compound; space group; theory; mass per unit volume [g/cm³]; density of states at the Fermi energy [per eV per atom]
NaPd2In; I4/mmm; LDA; 9.06; 0.23